DFT results

Formula & Symmetry & Method & Result \\
\hline
VSe3 & No. 11 & r2SCAN+rVV10 & volume 20 Å³/atom \\
SnGa7 & No. 139 & r²SCAN & mean Bader basin volume (Ga) 18.7 Å³; mean Bader basin volume (Sn) 23.7 Å³ \\